First-principles data

crystal & space group & functional & states at the Fermi level [per eV per atom] \\
\hline
Pd1 Zn2 Zr1 & Pmmn, orthorhombic & DFT-r2SCAN & 0.27 \\